Calculated properties

Within HSE06, alumotantite (AlTaO₄) is found to have a net magnetic moment μ of 0.00 μB/atom.
Within r2SCAN, Ta₁₀As₃Se₂ (space group Cmme, no. 67) is found to have a net magnetic moment μ of 0.00 μB/atom.
Within r²SCAN+U, Ni₁₉FeO₂₀ (space group P-1, no. 2) is found to have a net magnetic moment μ of 0.05 μB/atom.
RaLa₂₄As₂₃ (space group I422, no. 97) was studied in r2SCAN, where its net magnetic moment μ equals 0.00 μB/atom.
TiTa₂O₇ (space group C2/c, no. 15) was studied in r2SCAN, where its net magnetic moment μ equals 0.00 μB/atom.
Within r2SCAN, TlSc5S6 (space group P-3m1) is found to have a net magnetic moment μ of 0.00 μB/atom.
Within r2SCAN, ordered W₀.₈Mo₀.₂ (space group I4/m, no. 87) is found to have a net magnetic moment μ of 0.00 μB/atom.
MgSi₂O₅ (space group Pbcn, no. 60) was studied in PBE0, where its net magnetic moment μ equals 0.00 μB/atom.